Simulation summary

HSE06 predicts that Mn3Co2PtIr2 (space group Fmm2) (remark: not the ground state; doubtful: the cells may be in different spin or electronic states, so their differences needn't come from the stated change) has a density of states within about 0.4 eV of the Fermi level of 0.419 states/eV per atom and a largest spin moment on one atom of 3.970 μB.
PBEsol predicts that Ni2AgS4 (space group P2/m) (at 9 GPa) (remark: doubtful: it relaxed to a cell whose proportions differ from the given one's by over 8%) has a density of states within about 0.4 eV of the Fermi level of 0.422 states/eV per atom.
PBEsol predicts that KVSe2O8 (space group C2/m) (on the lattice of KVS2O8) has a density of states within about 0.4 eV of the Fermi level of 0.252 states/eV per atom, a spin polarisation near the Fermi level of 90.78 % and a largest spin moment on one atom of 1.694 μB.
PBEsol predicts that MnNi2Sb (space group P4/mmm) (remark: doubtful: it relaxed to a cell whose proportions differ from the given one's by over 8%) has a density of states within about 0.4 eV of the Fermi level of 0.677 states/eV per atom and a largest spin moment on one atom of 3.050 μB.
PBEsol gives Ta4IrRhAl6 (space group P-3m1) a density of states within about 0.4 eV of the Fermi level of 0.544 states/eV per atom.
r2SCAN gives Pt5Ni3 (space group P4/mmm) (spins alternating (110) planes) a density of states within about 0.4 eV of the Fermi level of 1.103 states/eV per atom and a largest spin moment on one atom of 0.988 μB.
r2SCAN predicts that CeFe2Mg3 (space group P6/mmm) has a density of states within about 0.4 eV of the Fermi level of 1.256 states/eV per atom, a spin polarisation near the Fermi level of 31.32 % and a largest spin moment on one atom of 3.092 μB.
SOGGA gives Ti3TaC3 (space group Cmcm) a density of states within about 0.4 eV of the Fermi level of 0.354 states/eV per atom.
GFN1-xTB (tight binding) gives SnPt4S7Se3 (space group P3m1) (remark: doubtful: it relaxed to a cell whose proportions differ from the given one's by over 8%) a density of states within about 0.4 eV of the Fermi level of 0.372 states/eV per atom.
r²SCAN-L predicts that PdNi6Si4 (space group P3m1) (on the lattice of PdNi6Ge4) has a density of states within about 0.4 eV of the Fermi level of 0.565 states/eV per atom.
PBEsol gives Fe5PdNi6 (space group Immm) a density of states within about 0.4 eV of the Fermi level of 0.838 states/eV per atom, a spin polarisation near the Fermi level of -42.18 % and a largest spin moment on one atom of 2.744 μB.
TASK gives BeAg2PbTe4 (space group Ama2) a density of states within about 0.4 eV of the Fermi level of 0.397 states/eV per atom.